Compound, Space group, Case, Theory, Ionization energy [eV]
Pb5ZrTi4O15, Cmm2, "(130) surface, ending in PbO over O, from the bulk band edges", HSE06, 5.90
ZnPdF6, R-3, "(0001) surface, ending in half a plane of Zn over 3 F, from the bulk band edges", r2SCAN, 10.18
tetragonal CuCr2O4, "I41/amd, No. 141", "(001) face, top layer Cu, then Cr2O4, from the bulk band edges", HSE06, 5.93
Ba2YFe3O8, "P4/mmm, No. 123", "(101) face, top layer O, then YFeO, from the bulk band edges", r2SCAN+U, 4.42